Calculated properties

substitutional nitrogen (N_O) near the interface in an amorphous HfO$_2$-on-In$_2$O$_3$ stack, both layers amorphous, 0.6 Å from interface 1 on the amorphous In$_2$O$_3$ side by HSE06 (remark: one site in one model; a metastable level; the glass itself may hold the carrier; includes a wider rearrangement of the stack; this method missed its lab check) → defect level (+3/+2) above E$_V$ of a-In$_2$O$_3$ 1.92 eV